Q: What does r2SCAN+rVV10 give for Li2SiS3 in Cc, monoclinic?
A: The compression modulus is 41 GPa.

Q: What does DFT-r2SCAN give for the Sc2TiIr5B2(311) surface in P4/mbm, tetragonal?
A: The workfunction is 4.37 eV.

Task: estimate the DD-RSH-CAM with spin-orbit coupling result for CsPbLaF6 in P3.
Answer: calculated band-gap energy 8.30 eV

Q: What does phonons at Γ and the response to a field (r2SCAN) give for galenobismutite (PbBi2S4)?
A: The static dielectric constant used in AMSET is 113.2 and the effective polar optical phonon energy is 25 meV.

Q: What does Meep, on r2SCAN give for Fe11Co5 in P4/mmm, tetragonal?
A: The polarization extinction ratio (PER) of the wire grid at 248 nm is 21.1 dB and the wire-grid transmission for the passed polarisation at 248 nm is 51 %.

Task: estimate the Boltzmann equation in r2SCAN+rVV10 result for Mo2SeS3 in P3m1.
Answer: proportion of κL due to wave-like phonon tunnelling at 300 K (Boltzmann equation, r2SCAN) 0.07 %, ratio of maximum to minimum directional lattice thermal conductivity at 300 K from the Boltzmann transport equation with the r2SCAN functional 45.94, minimum over directions of the lattice thermal conductivity (LTC) at 300 K using r²SCAN with a dispersion correction 1.78 W/(m K), mean relative phonon linewidth at 300 K (dispersion-corrected r2SCAN) 0.2 % and direction-averaged lattice contribution to the thermal conductivity at 300 K from Boltzmann transport theory at the r2SCAN level 55.11 W/(m K)

Q: What does DFT-r2SCAN give for β-PtO2 in Pnnm?
A: The density is 11.73 g/cm3, the E_hull (compound itself excluded from the hull) is -171 meV/atom and the cohesive energy of the solid is 4.41 eV atom⁻¹.
In experiments on PtO2 (phase not stated), the density is 10200 kg/m³ (298 K).

Task: estimate the r2SCAN+rVV10 result for Ba2NiGa in Amm2, orthorhombic.
Answer: formation enthalpy -0.18 eV atom⁻¹

Q: What does DFT-HSE06 give for SrIr2O6 in P-31m, trigonal?
A: The calculated band-gap energy is 1.35 eV.

Q: What does r2SCAN, with independent particles give for Tm4PdTl in F-43m, cubic?
A: The optical constant k of the film at 365 nm is 2.29 and the film refractive index at 365 nm is 1.80.

Task: estimate the DFT-HSE06 result for Pb2TiO(AsO4)2 in C2/c, monoclinic.
Answer: cell volume per atom 13.5 Å³ per atom

Q: What does DFT-r2SCAN give for the Li4Nb2O5(100) surface in Cmmm, orthorhombic?
A: The E_surf is 0.82 J/m^2.

Task: estimate the G0W0 with spin-orbit coupling result for CaReN3 in C2/c, monoclinic.
Answer: calculated band-gap energy 3.09 eV

Q: What does DFT-r2SCAN give for the orthorhombic La2TiO5(210) surface?
A: The IP is 6.09 eV.

Task: estimate the DFT-r2SCAN result for the (109) surface of Nb8V in I4/mmm.
Answer: E_surf 2.20 J/m^2

Task: estimate the DFT-r2SCAN result for AgHg2InS4 in Pmn2_1, orthorhombic.
Answer: net magnetization 0.00 μB per atom

Q: What does Boltzmann equation in r2SCAN+rVV10 give for Pb2EuI6 in P-31m, trigonal (temperature: 300)?
A: The average phonon linewidth-to-frequency ratio at 300 K from the Boltzmann transport equation with r2SCAN is 3.46 % and the proportion of κL due to wave-like phonon tunnelling at 300 K (Boltzmann equation, r2SCAN) is 10.16 %.

Q: What does DFT-r2SCAN give for TaW7 in P4/mmm, tetragonal?
A: The density is 18.90 g/cm3, the E_hull (compound itself excluded from the hull) is 2 meV/atom, the cohesive energy of the solid is 8.02 eV atom⁻¹ and the total DOS at the Fermi energy is 0.31 per eV per atom.

Q: What does DFT-r2SCAN give for Cu3In2GaSe6 in C2, monoclinic?
A: The cell volume per atom is 23.6 Å³ per atom.

Task: estimate the AMSET (on r2SCAN's bands) result for Bi2AlSe2BrCl4 in P-1, triclinic.
Answer: electron mobility in the photodiode 23.2 cm²/(V s) and hole mobility in the photodiode 4.9 cm²/(V s)

Q: What does r2SCAN, with independent particles give for NiVTe2 in Pmna, orthorhombic (gap: HSE06)?
A: The thickness for OD 3 at 193 nm is 70 nm, the film refractive index at 193 nm is 1.76 and the optical constant k of the film at 193 nm is 1.54.

Task: estimate the DFT-r2SCAN result for Sc5SeS4 in R-3m, rhombohedral.
Answer: cell volume per atom 18.2 Å³ per atom

Task: estimate the r2SCAN+rVV10 result for Hg4CdSe5 in I-4m2.
Answer: density 7.53 g/cm3, E_hull (compound itself excluded from the hull) 22 meV/atom, cohesive energy of the solid 2.11 eV atom⁻¹ and total DOS at the Fermi energy 0.00 per eV per atom

Task: estimate the DFT-r2SCAN result for Ra8In8O19 in Cm.
Answer: compression modulus 85 GPa